Hf₂Zr₂Si₄Se₃S (Cm), Si-site As, substituted fraction x = 1/16; PBE (remark: doubtful); substitutional energy: 0.18 eV
sulvanite-type Cu3TaS4 (P-43m), Ni substituting for Cu, 1 in 12; PET-OMat-S (machine-learned potential); substitutional energy: 0.35 eV
AlGaO₃ (P-1), Al-site Pb, substituted fraction x = 1/6; r2SCAN (remark: doubtful: it includes the strain energy of another functional's geometry); substitutional energy: 7.74 eV
Ge2Si3 (P-1), Sb substituting for Ge (next to 2 Ge and 2 Si), 1 in 16; r2SCAN; substitutional energy: 1.02 eV
Li2NbOsO6 (R3), Pt substituting for Li (site 1 of 2), 1 in 8; LDA (remark: doubtful); substitutional energy: 5.68 eV
HfZrTiN3 (P3m1), V substituting for Ti, under +3% of biaxial strain in the (0001) plane, 1 in 4; PBEsol; substitutional energy: 1.66 eV
CoNiF₄ (Cmmm), Co-site Fe, substituted fraction x = 1/4; PBE; substitutional energy: -0.68 eV
alpha-antimony tritelluride, Te-site I (3-fold site), substituted fraction x = 1/21; revTPSS (remark: doubtful: it includes the strain energy of another functional's geometry); substitutional energy: 0.17 eV
Al (Fm-3m), Si substituting for Al, 1 in 27; PBE+D4 (remark: doubtful: it includes the strain energy of another functional's geometry); substitutional energy: 0.40 eV
Na3As-type trisodium antimonide, Na-site Zn (11-fold site), substituted fraction x = 1/18; PW91; substitutional energy: 1.46 eV
Ga₂NP (P3m1), N-site C, substituted fraction x = 1/9; PBE; substitutional energy: 1.26 eV
Ba2GeSe2Te2 (P21/m), Bi substituting for Te (site 2 of 2), 1 in 8; PBE (remark: doubtful: it includes the strain energy of another functional's geometry); substitutional energy: 1.70 eV
WTe2, P substituting for Te in a sheet, 1 in 24; PBEsol (remark: doubtful); substitutional energy: 0.50 eV
In₄GaAlN₆ (P3m1), N-site S (site 4 of 6), substituted fraction x = 1/18; PBEsol (remark: doubtful); substitutional energy: 0.62 eV
In2GaSb3 (P3m1), Cd substituting for In (site 1 of 2), 1 in 8; PBE (remark: doubtful: the cell isn't fully relaxed); substitutional energy: 0.40 eV
manganese monosulfide (MnS) (I-4m2), Mn-site Bi, substituted fraction x = 1/16; PET-OMat-S (machine-learned potential) (remark: doubtful); substitutional energy: 1.23 eV
NbW₃S₈ (Pmm2), S-site As (site 3 of 4), substituted fraction x = 1/16; PBE+D3(BJ); substitutional energy: 2.12 eV
fcc nickel, substitutional Pd, substituted fraction x = 1/27; PBE; substitutional energy: 0.24 eV
TiSiC₂ (P3m1), Ti-site In (site 3 of 3), substituted fraction x = 1/9; PBEsol (remark: doubtful); substitutional energy: 3.18 eV
In7As4Sb3 (P1), Cd substituting for In (site 2 of 4), 1 in 14; AM05 (remark: doubtful: it includes the strain energy of another functional's geometry); substitutional energy: 0.75 eV
RuNiAl₂ (Fm-3m), Ni-site Pt, substituted fraction x = 1/8; rev-vdW-DF2 (remark: doubtful: it includes the strain energy of another functional's geometry); substitutional energy: -0.75 eV
CdZn₃O₄ (Cm), Zn-site In (site 5 of 6), substituted fraction x = 1/12; PBE; substitutional energy: 0.20 eV
In₂Al₂AsSb₃ (Pmm2), In-site Ti (next to 2 As and 2 Sb), substituted fraction x = 1/8; r2SCAN (remark: doubtful: it includes the strain energy of another functional's geometry); substitutional energy: 0.50 eV
MoAl₅ (C2/c), Al-site Ge (next to 10 Al and 2 Mo), substituted fraction x = 1/30; PET-MAD-S 1.6 (machine-learned potential); substitutional energy: 0.71 eV
CdPt3 (Pm-3m), In substituting for Cd, 1 in 8; PBE (remark: doubtful: it includes the strain energy of another functional's geometry); substitutional energy: -0.80 eV
Mg₃ZnO₄ (R-3m), O-site F (next to 3 Mg and 3 Zn), substituted fraction x = 1/16; PBEsol; substitutional energy: 1.35 eV
kesterite copper zinc tin sulfide, Sn-site In, substituted fraction x = 1/4; PBE (remark: doubtful: it includes the strain energy of another functional's geometry); substitutional energy: -0.53 eV
ScSbSeTe2 (R3m), Bi substituting for Te (next to 3 Sc), 1 in 14; LDA (remark: doubtful: it includes the strain energy of another functional's geometry); substitutional energy: 1.81 eV
Li₇Pb₂ (Cmmm), Pb-site Cd (next to 13 Li and 1 Pb), substituted fraction x = 1/8; r2SCAN+rVV10 (remark: doubtful); substitutional energy: 0.78 eV
mercuric selenide (HgSe) (R3m), Se-site As, -1.2% (111) epitaxial strain, dopant fraction 1/16; PBEsol; substitutional energy: 1.00 eV
TiAl2 (I41/amd), Mo substituting for Ti, 1 in 8; PET-MAD-S 1.6 (machine-learned potential); substitutional energy: 0.60 eV
K3SbSe4 (R3c), P substituting for Se (4-fold site), 1 in 16; PBEsol; substitutional energy: 2.42 eV